First-principles data

Te2 W1, 2D sheet; rev-vdW-DF2; EA 3.79 eV
Ag1 Rb2 Sb1 (Cmcm), (100) biaxial strain, ε∥ = +1.6%, ε⊥ = 0; DFT (PBEsol); hole effective mass (harmonic mean over directions) 1.840 m0; strain energy per atom 2.435 meV atom⁻¹; average in-plane normal stress (+ tensile, − compressive) 0.667 GPa
Sc4GaAl3N8 (Pm), +2% uniaxial strain along [100]; DFT (PBEsol); cell parameter a 6.188 Å; lattice constant b 3.051 Å; lattice parameter c 9.100 Å; ρ 4.540 g/cm^3; mean nearest-neighbour distance 2.074 Å; shortest Al–neighbor distance in the first coordination shell 1.976 Å
Au1 Co1 Hf1 La1 (Amm2); PW91; average volume per atom 21.2 Å3/atom
zinc-blende GeC (F-43m), +2% biaxial strain in the (001) plane; DFT (LDA); conduction-band effective mass 0.34 m0
Al1 As1; DFT (PBE); ⟨ε∞⟩ 9.563; orientationally averaged refractive index in the long-wavelength limit 3.092; double refraction (ne − no) 0.000 [observed: electronic permittivity = 8.2 (zinc-blende), refractive index = 3.178 (zincblende, 298 K, at band-gap photon energy)]
cubic V4GaS8, -1.2% strain applied along the [001] axis; DFT (PBE); ρ 3.844 g/cm^3; mean nearest-neighbour distance 2.301 Å; shortest S–neighbor distance in the first coordination shell 2.300 Å; longest S bond length in the first coordination shell 2.541 Å; mean lateral strain ε_lat 0.349 %
Al1 Co4 Li1 Se8 (F-43m); DFT (LDA); average volume per atom 17.8 Å3/atom